{"formula": "monoclinic C12H8CuN8NiO4", "sg": "C2/c", "xc": "r²SCAN+rVV10", "nearest-neighbour bond length d(C–H) [Å]": 1.08, "minimum N–N interatomic distance [Å]": 1.15, "nearest-neighbour bond length d(C–O) [Å]": 1.26, "nearest-neighbour bond length d(C–N) [Å]": 1.34, "minimum C–C interatomic distance [Å]": 1.38, "nearest-neighbour bond length d(Cu–O) [Å]": 1.95}
{"formula": "monoclinic Y(OH)Se", "sg": "P21/m", "xc": "DFT-r2SCAN", "avg. Bader vol. (Y) [Å3]": 14.1, "avg. Bader vol. (O) [Å3]": 15.0, "avg. Bader vol. (H) [Å3]": 2.5, "avg. Bader vol. (Se) [Å3]": 35.6}
{"formula": "hexagonal Cr4ZnC2P", "sg": "P-6m2", "xc": "DFT-r2SCAN", "worst-axis resistivity scaling figure of merit ρ0 × λ [×10⁻¹⁶ Ω m²]": 194}
{"formula": "tetragonal TlPuSe4", "sg": "P4/nbm", "xc": "DFT-HSE06", "calculated minimum direct energy gap [eV]": 1.74}
{"formula": "rhombohedral CsNpBr6", "sg": "R-3m", "xc": "r²SCAN+rVV10", "electron effective mass m* [mₑ]": 3.50}
{"formula": "triclinic K6Pb2O5", "sg": "P-1", "xc": "r²SCAN shifted to the HSE06 gap", "n (λ = 589 nm, E at 25° to a)": 1.95, "refractive index at 589 nm for light polarized at 31° to b": 2.00, "refractive index at 29° from [001] at a wavelength of 589 nm": 2.02}
{"formula": "orthorhombic ScCu2Ga2", "sg": "Immm", "xc": "DFT-r2SCAN", "shear modulus [GPa]": 55.6, "E [GPa]": 142, "Poisson's ratio ν": 0.28, "volumetric mass density [g/cm³]": 6.78, "inverse volume compressibility [GPa]": 103, "universal anisotropy index A^U": 1.2}
{"formula": "Mg2ZnWN4", "sg": "I-42m", "xc": "DFT-HSE06", "calculated minimum direct energy gap [eV]": 3.72, "calculated fundamental gap including spin–orbit effects [eV]": 3.21, "calculated lowest direct energy gap with spin–orbit effects [eV]": 3.62}